Simulation summary

One H2 molecule in CaMgSi2O6 with an amorphous structure was studied in rev-vdW-DF2 on r2SCAN+rVV10 geometries (remark: not checked against measurements; a learned potential made the glass), where its solution energy at the lowest site (from the free gas, negative if bound, median over 5 cells) equals 0.01 eV.